rev-vdW-DF2 run on HfTiBr6 (P-31m), (11-20) biaxial strain, ε = +1.5% finished: density of states within about 0.2 eV of the Fermi level = 0.738 states/eV per atom, spin polarisation near the Fermi level = 83.36 %, mean in-plane stress, positive in tension = 0.714 GPa
GGA-PBEsol run on ScAgGe2 (P4/nmm) finished: density of states within about 0.2 eV of the Fermi level = 0.448 states/eV per atom, shear modulus (Hill average) = 49.28 GPa, Young's modulus (Hill average) = 126.1 GPa, elastic constant C11 = 148.1 GPa, elastic constant C12 = 84.46 GPa, elastic constant C13 = 62.51 GPa
TASK run on USi2 (Cmmm) finished: density of states within about 0.2 eV of the Fermi level = 0.751 states/eV per atom
r²SCAN run on Sc2ZnCoGa4 (Amm2) finished: density of states within about 0.2 eV of the Fermi level = 0.364 states/eV per atom
BEEF-vdW run on SrRhH6 (R-3m) finished: density of states within about 0.2 eV of the Fermi level = 0.870 states/eV per atom
GGA-PBEsol run on MnS (P6_3mc), in the unit cell of MgS finished: density of states within about 0.2 eV of the Fermi level = 0.286 states/eV per atom, mean Fermi velocity = 1.344 10⁵ m/s, spin polarisation near the Fermi level = -64.48 %, largest spin moment on one atom = 4.362 μB [experiment: unstrained MnS (wurtzite, P63mc): ordered moment = 5 μB (for Mn)]
r²SCAN run on GdSn (Pm-3m), in the unit cell of LaSn (remark: doubtful) finished: density of states within about 0.2 eV of the Fermi level = 1.195 states/eV per atom
GAM run on Ti4Cu3 (I4/mmm) finished: density of states within about 0.2 eV of the Fermi level = 0.656 states/eV per atom
GGA-PBEsol run on ThCr2Si2-type BaPd2As2 finished: density of states within about 0.2 eV of the Fermi level = 0.440 states/eV per atom
LDA run on V2CrRuN4 (P3m1), -3.6% axial strain along [1-100] at fixed cross-section finished: density of states within about 0.2 eV of the Fermi level = 0.587 states/eV per atom
HSEsol run on AuNi5 (C2/m), at a pressure of 16 GPa finished: density of states within about 0.2 eV of the Fermi level = 0.253 states/eV per atom, spin polarisation near the Fermi level = -22.17 %, largest spin moment on one atom = 1.089 μB
r2SCAN+rVV10 run on CaPt3Si2 (P6/mmm), in the unit cell of CaNi3Si2 finished: density of states within about 0.2 eV of the Fermi level = 0.309 states/eV per atom
BLYP run on Pd2InTe (P-6m2) finished: density of states within about 0.2 eV of the Fermi level = 0.585 states/eV per atom, mean Fermi velocity = 4.439 10⁵ m/s, shear modulus (Hill average) = 23.11 GPa, Young's modulus (Hill average) = 63.01 GPa, elastic constant C11 = 100.0 GPa, elastic constant C12 = 68.75 GPa
HLE17 run on W2NbS2Se2Te2 (P3m1) finished: density of states within about 0.2 eV of the Fermi level = 0.550 states/eV per atom
vdW-DF2 run on MgPd4Ag4 (I4/mmm) finished: density of states within about 0.2 eV of the Fermi level = 0.326 states/eV per atom
LAK run on Pb2IrO4 (I4/mmm) finished: density of states within about 0.2 eV of the Fermi level = 0.503 states/eV per atom
MGGAC run on LaAuCu4 (F-43m) finished: density of states within about 0.2 eV of the Fermi level = 0.457 states/eV per atom
HSE run on CoPd4Ni2Cu (P4mm) finished: density of states within about 0.2 eV of the Fermi level = 0.402 states/eV per atom, spin polarisation near the Fermi level = -50.85 %, largest spin moment on one atom = 2.428 μB
r²SCAN run on MoP2 (Cmc2_1), +1.5% axial strain along [100] at fixed cross-section finished: density of states within about 0.2 eV of the Fermi level = 0.170 states/eV per atom, energy relative to the unstrained cell = 3.183 meV/atom, uniaxial stress, positive in tension = 4.555 GPa
r2SCAN-L run on A15 V3Sn (Pm-3n), (111) biaxial strain, ε = -1.5% (remark: doubtful: the average over energy may be far from the value at the Fermi level itself, and can even change the other way) finished: density of states within about 0.2 eV of the Fermi level = 1.439 states/eV per atom
SG4 run on Co2Ga2Ge (P-3m1) finished: density of states within about 0.2 eV of the Fermi level = 0.656 states/eV per atom
AM05 run on NiMgAs (F-43m) finished: density of states within about 0.2 eV of the Fermi level = 0.527 states/eV per atom, mean Fermi velocity = 5.779 10⁵ m/s
vdW-DF2 run on CrFe4Rh (F-43m) (remark: doubtful) finished: density of states within about 0.2 eV of the Fermi level = 0.876 states/eV per atom, spin polarisation near the Fermi level = 25.53 %, largest spin moment on one atom = 1.902 μB, magnetocrystalline anisotropy (positive for an easy axis) = 0.000 meV/atom, magnetocrystalline anisotropy per volume (positive for an easy axis) = 0.000 MJ/m³, orbital moment of the most magnetic element = 0.011 μB
r²SCAN run on Sc2Ge3 (Immm) finished: density of states within about 0.2 eV of the Fermi level = 0.417 states/eV per atom